Computed values

formula & space group & system & functional & formation energy with Fermi level in mid gap [eV] \\
\hline
BiRhO3 & Pnma & O vacancy, site 8d at 0.19 0.54 0.67, in the growth that favours it most & r²SCAN with HSE06 band edges & 1.59 \\